Computed values

With r2SCAN meta-GGA, we obtain for neutral interstitial Cs in CsScHgF6 (P312) (27-atom supercell, referenced to the pure elements) a formation energy E_f of -2.3 eV.
With r2SCAN meta-GGA, we obtain for Sr2Cu2HfSe5 (C2/m) a volume of 23 Å^3/atom.
With PET-OMat-S+D3(BJ) (machine-learned potential), we obtain for Sb incorporated on the P sublattice (site 2 of 2) in Cu3P2O8 (R3) (1/4 substitution) (remark: not the ground state) a substitution energy of 3.6 eV.
With HSEsol, we obtain for a (10-10)-oriented La6GaSn2 surface (P-62m) (21.2 Å thin film) a workfunction of 2.6 eV.